{"compound": "triclinic Ga6InP7", "space_group": "P1, triclinic", "system": "neutral Ga vacancy (VGa) (site 2 of 3), 28-atom cell, from the pure elements", "method": "DFT-LDA", "remark": "doubtful: it includes the strain energy of another functional's geometry", "E_form [eV]": 4.51}
{"compound": "rhombohedral Ga5In3P6As2", "space_group": "R3m, rhombohedral", "system": "neutral In vacancy (VIn) (site 1 of 3), 48-atom cell, from the pure elements", "method": "MS-PBEl", "remark": "doubtful: it includes the strain energy of another functional's geometry", "E_form [eV]": 3.27}
{"compound": "tetragonal Pd2ZrSr", "space_group": "P4/mmm, tetragonal", "system": "neutral Pd vacancy (VPd), 32-atom cell, from the pure elements", "method": "r2SCAN+D3(BJ)", "E_form [eV]": 2.12}
{"compound": "rhombohedral CaGe2P2", "space_group": "R-3m, rhombohedral", "system": "neutral Ar interstitial defect (Ar_i), 35-atom cell", "method": "HSE06 hybrid DFT", "density of electronic states g(E) within roughly 0.4 eV on either side of the Fermi level [states/eV per atom]": 0.086}
{"compound": "hexagonal NbZr3C2N2", "space_group": "P-6m2, hexagonal", "method": "r2SCAN meta-GGA", "volume per atom [Å³/atom]": 12.1}
{"compound": "tetragonal AgBa2O4", "space_group": "I4/mmm, tetragonal", "system": "(001)-oriented surface, 12.9 Å film", "method": "HSE06 hybrid DFT", "density of electronic states g(E) within roughly 0.2 eV on either side of the Fermi level [states/eV per atom]": 0.067}
{"compound": "hexagonal CoNbP", "space_group": "P-62m, hexagonal", "system": "(10-10)-oriented surface, 10.4 Å film", "method": "r2SCAN meta-GGA", "avg. NN distance r_NN [Å]": 2.318, "film thickness t from the outermost nuclear positions [Å]": 9.204, "shortest interatomic distance [Å]": 2.229}
{"compound": "WC-type RuB", "system": "(11-20)-oriented surface, 5.7 Å film", "method": "optPBE-vdW", "surface energy per unit area [J m⁻²]": 3.09}
{"compound": "InPd4BiSb2", "space_group": "Imm2", "method": "vdW-DF-cx", "density of electronic states g(E) within roughly 0.4 eV on either side of the Fermi level [states/eV per atom]": 0.467}
{"compound": "hexagonal ZrO", "system": "(10-11)-oriented surface, 7.8 Å film", "method": "DFT-LDA", "electron work function [eV]": 3.55}
{"compound": "trigonal Ta2Ba3NaO9", "space_group": "P-3m1, trigonal", "method": "DFT-LDA", "density of electronic states g(E) within roughly 0.4 eV on either side of the Fermi level [states/eV per atom]": 0.619}
{"compound": "cubic InIr2Mg", "space_group": "Fm-3m, cubic", "system": "Mg-site Cd (CdMg), 1 in 8", "method": "r2SCAN meta-GGA", "ΔE_sub [eV]": 1.31}